DFT results

[r2SCAN+rVV10//rev-vdW-DF2] cyclo[C(CHCO)CHCHCHCH] adsorbed on Rh(100) (remark: the same calculation in rev-vdW-DF2 missed its lab check): formation energy relative to H2O(g), CH4(g) and H2(g) = 6.37 eV